1. Sr2AgAs (R-3m): WC effective mass of electrons 0.25 m0
2. CsBeAs (C2/m): DFT-LDA (remark: doubtful) effective mass of electrons 0.33 m0